Computed values

With LAK on r²SCAN geometries, we obtain for a Zn atom (bonded to 4 O; 2.01 Å from the defect) at an O vacancy (charge +2; the missing O was bonded to 1 In, 1 Ga and 1 Zn; nearest metals In at 1.9 Å, Zn at 2.0 Å, Ga at 2.5 Å, Ga at 3.1 Å and Ga at 3.3 Å) in InGaZnO4 (amorphous, quench rate = 270 K/ps) (remark: such values missed their lab check; a learned potential made the glass) a quadrupole coupling C_Q of ⁶⁷Zn of -22.3 MHz.